Calculated properties

Formula & Space group & System & Theory & Remark & E$_{vac}$ − E$_{CBM}$ [eV] \\
\hline
monoclinic SnGeS$_2$Se$_2$ & Pm & atomically thin sheet, N = 3 layers & r2SCAN+rVV10 & doubtful & 5.51 \\
WSSe & R3m & sheet, 1 layer & DFT-PBE & doubtful & 3.98 \\